Task: estimate the r2SCAN meta-GGA result for Ta2MnPt9 (P4/mmm) (on the lattice of Zr2MnPt9).
Answer: density of states within about 0.4 eV of the Fermi energy 0.334 states/eV per atom, spin polarization ratio near the Fermi energy -0.59 %, G$_{VRH}$ 103.8 GPa, modulus of elasticity (Hill average) 269.8 GPa, elastic stiffness constant C$_{11}$ 344.2 GPa and elastic stiffness constant C$_{12}$ 167.2 GPa

Task: estimate the HSE06 hybrid DFT result for TaNb$_{6}$WC$_{4}$ (P3m1, #156) (at 2 GPa).
Answer: density of states within about 0.4 eV of the Fermi energy 0.281 states/eV per atom

Task: estimate the PET-OMAD-S+D3(BJ) (machine-learned potential) result for CS$_{2}$ (Cmce, #64) (at 4 GPa).
Answer: average volume per atom 18.1 Å3/atom

Task: estimate the RPA@r2SCAN result for bcc Sn (Im-3m).
Answer: energy relative to the diamond cubic phase 135.9 meV atom⁻¹

Task: estimate the DFT (PBEsol) result for K$_{2}$ZnSe$_{2}$ (Ibam, #72) (on the lattice of K2MnSe2).
Answer: bulk modulus 20 GPa

Q: What does MACE-MPA-0 (machine-learned potential) give for Zn$_{3}$Y$_{2}$O$_{6}$ (R3m, #160)?
A: The bulk modulus is 122 GPa.

Task: estimate the PBEsol+DMFT result for NbFeIrNi (Pmmm, #47) (-1.5% biaxial strain in the (001) plane).
Answer: calculated band gap 0.00 eV

Task: estimate the DFT (PBEsol) result for IrCo$_{4}$ (C2/m, #12) (-2.4% uniaxial strain along [100]).
Answer: longest Co–neighbour distance in the first coordination sphere 2.611 Å and average lateral strain 0.532 %

Task: estimate the r2SCAN meta-GGA result for MgZn$_{3}$S$_{4}$ (P$\bar{4}$3m, #215).
Answer: orientationally averaged effective hole mass (harmonic average) 0.467 mₑ, G$_{VRH}$ 30.52 GPa, modulus of elasticity (Hill average) 80.39 GPa, elastic stiffness constant C$_{11}$ 97.67 GPa and elastic stiffness constant C$_{12}$ 60.98 GPa

Q: What does DD-RSH-CAM give for Fr$_{2}$NiH$_{4}$ (I4/mmm, #139) (at 4.5 GPa)?
A: The lowest photon energy hν with α ≥ 10 μm⁻¹ is 4.652 eV, the R(589 nm) is 8.198 %, the refractive index at 589 nm is 1.802, the k at 589 nm is 0.000, the refractive index at 193 nm is 1.928 and the k at 193 nm is 0.344.

Q: What does DFT (PBEsol) give for SnMg2F6 (P-62m) (-1% uniaxial strain along [0001])?
A: The average lateral strain is 0.246 %.

Q: What does r2SCAN meta-GGA give for Fe$_{6}$PtPdIr$_{2}$ (P4mm, #99) (remark: not the ground state; doubtful: it relaxed to a cell whose proportions differ from the given one's by over 8%)?
A: The total magnetic moment per atom is 2.11 μB per atom.

Task: estimate the DFT (PBEsol) result for MgZn$_{5}$S$_{6}$ (P3m1, #156).
Answer: orientationally averaged effective hole mass (harmonic average) 0.478 mₑ

In the lab, Kr (solid, Fm-3m) at ambient pressure shows a refractive index of 1.367 (at 589 nm, 67 K).
Q: What does r2SCAN meta-GGA give for Kr (Fm$\bar{3}$m, #225) (at 2 GPa)?
A: The lowest photon energy hν with α ≥ 10 μm⁻¹ is 8.912 eV, the R(589 nm) is 4.275 %, the refractive index at 589 nm is 1.521, the k at 589 nm is 0.000, the refractive index at 193 nm is 1.645 and the k at 193 nm is 0.000.

Task: estimate the DFT (PBEsol) result for HfZrCN (P4mm, #99).
Answer: refractive index at 589 nm 1.701, refractive index at 193 nm 2.181 and k at 193 nm 1.751

Task: estimate the Stillinger-Weber (force field) result for Cd$_{2}$ZnSe$_{3}$ (P3m1, #156) (on the lattice of Cd2ZnS3).
Answer: elastic stiffness constant C$_{44}$ 36.63 GPa, Poisson's ratio (Hill) 0.316, longitudinal sound velocity v$_{l}$ (polycrystalline) 4.528 km/s, v$_{t}$ (polycrystal) 2.347 km/s and elastic Debye temperature θ$_{D}$ 275.1 K

Q: What does vdW-DF-cx give for RePtS2Se2 (Pm) (remark: doubtful: it includes the strain energy of another functional's geometry)?
A: The formation energy is -0.23 eV per atom.

Task: estimate the DFT-LDA result for Ag$_{2}$Zn$_{3}$Ga$_{3}$ (R32, #155).
Answer: formation energy -0.01 eV per atom

Task: estimate the PBEsol+SOC result for CrCoGe (P6$_{3}$/mmc, #194).
Answer: density of states within about 0.2 eV of the Fermi energy 1.019 states/eV per atom, max. atomic spin moment m$_{s}$ 1.718 μ_B and maximum absolute local orbital moment 0.027 μ_B

Q: What does HSE06 hybrid DFT give for Ru$_{2}$NiSn (P4/mmm, #123)?
A: The calculated band gap is 0.00 eV.

Task: estimate the CHGNet 0.3.0 (machine-learned potential) result for CoMn$_{2}$NbO$_{6}$ (P1, #1).
Answer: G$_{VRH}$ 30.60 GPa, modulus of elasticity (Hill average) 83.50 GPa, Poisson's ratio (Hill) 0.364, longitudinal sound velocity v$_{l}$ (polycrystalline) 5.275 km/s, v$_{t}$ (polycrystal) 2.438 km/s and elastic Debye temperature θ$_{D}$ 361.9 K

Task: estimate the r2SCAN meta-GGA result for TiNbMo2N4 (P-3m1).
Answer: calculated density 7.996 g cm⁻³, mean nearest-neighbour (NN) spacing 2.143 Å, a 2.923 Å, unit-cell edge length c 21.81 Å and ⟨d$_{NN}$⟩ (Ti site, 6-fold coordination) 2.167 Å

Q: What does HSE06 hybrid DFT give for Mn$_{3}$ZnSeTe$_{3}$ (P3m1, #156)?
A: The total magnetic moment per atom is 1.87 μB per atom.

Q: What does rMS-RPBEl give for Sc$_{2}$Ni$_{6}$B (Fm$\bar{3}$m, #225) (+0.8% uniaxial strain along [110])?
A: The density of states within about 0.2 eV of the Fermi energy is 0.665 states/eV per atom.